Calculated properties

Compound & Symmetry & Case & Theory & Result & measured \\
\hline
TaPd2Al & P4/mmm, No. 123 & biaxially strained by +2% in the (001) plane & GGA-PBEsol & lowest optical phonon at the zone centre (negative if imaginary) 117.6 cm⁻¹ & - \\
NaBO2 & Cc & - & r2SCAN meta-GGA & lowest optical phonon at the zone centre (negative if imaginary) 47.20 cm⁻¹; mean electronic relative permittivity 2.143; long-wavelength refractive index (mean over directions) 1.464 & NaBO2 (R-3c): refractive index = 1.57 (at 589 nm, middle principal value) \\
YTi2N3 & P-3m1, No. 164 & - & PET-OMat-S (machine-learned potential) & lowest optical phonon at the zone centre (negative if imaginary) 155.7 cm⁻¹ & - \\
SrAgSi & P63/mmc & on the lattice of SrCuSi & GGA-PBEsol & lowest optical phonon at the zone centre (negative if imaginary) 64.07 cm⁻¹ & - \\
V2Pt3 & I4/mmm, No. 139 & - & MACE-MPA-0 (machine-learned potential) & lowest optical phonon at the zone centre (negative if imaginary) 55.62 cm⁻¹ & - \\
TaPt2 & Immm, No. 71 & under +1.2% shear between [100] and [010] & HSE06 hybrid DFT & lowest optical phonon at the zone centre (negative if imaginary) 109.8 cm⁻¹ & - \\
CdHfN2 & R-3m, No. 166 & biaxially strained by +1.6% in the (0001) plane & r2SCAN meta-GGA & lowest optical phonon at the zone centre (negative if imaginary) 64.10 cm⁻¹; mean electronic relative permittivity 8.578; long-wavelength refractive index (mean over directions) 2.929; birefringence (extraordinary less ordinary index) -0.233 & - \\
Ga2BP3 & Cmc21, No. 36 & ε_[010] = -0.75%, uniaxial & GGA-PBEsol & lowest optical phonon at the zone centre (negative if imaginary) 94.95 cm⁻¹; mean electronic relative permittivity 10.97; long-wavelength refractive index (mean over directions) 3.312 & - \\
Sc2NbSi2 & P4/mbm & - & GGA-PBEsol & lowest optical phonon at the zone centre (negative if imaginary) 134.6 cm⁻¹; resistivity from phonons at 300 K (in the basal plane) 37.36 μΩ cm; resistivity from phonons at 300 K (along c) 26.84 μΩ cm; electron-phonon coupling constant λ 0.346; electrons' mean free path at 300 K 4.843 nm & - \\
Nb2Mn3Ge & R-3m, No. 166 & - & MACE-MPA-0 (machine-learned potential) & lowest optical phonon at the zone centre (negative if imaginary) 83.28 cm⁻¹ & - \\
HfTiO4 & I41md & - & PET-OMat-S (machine-learned potential) & lowest optical phonon at the zone centre (negative if imaginary) -44.29 cm⁻¹ & - \\
CaFePtSi2 & I-4m2 & - & HSE12 & lowest optical phonon at the zone centre (negative if imaginary) 174.8 cm⁻¹ & - \\
Ta2AlC MAX phase & P63/mmc, No. 194 & biaxially strained by -1.2% in the (10-10) plane & r2SCAN meta-GGA & lowest optical phonon at the zone centre (negative if imaginary) 68.17 cm⁻¹ & - \\
TiTa3C2P2 & P3m1, No. 156 & - & GGA-PBEsol & lowest optical phonon at the zone centre (negative if imaginary) 101.5 cm⁻¹; resistivity from phonons at 300 K (in the basal plane) 14.47 μΩ cm; resistivity from phonons at 300 K (along c) 13.26 μΩ cm; electron-phonon coupling constant λ 0.276; electrons' mean free path at 300 K 11.89 nm & - \\
K2RuO2Cl4 & I4/mmm, No. 139 & - & r2SCAN+D3(BJ) & lowest optical phonon at the zone centre (negative if imaginary) -131.4 cm⁻¹; mean electronic relative permittivity 3.172; long-wavelength refractive index (mean over directions) 1.781 & - \\
HfTiGe2O8 & Pmmm, No. 47 & - & GGA-PBEsol & lowest optical phonon at the zone centre (negative if imaginary) -81.89 cm⁻¹ & - \\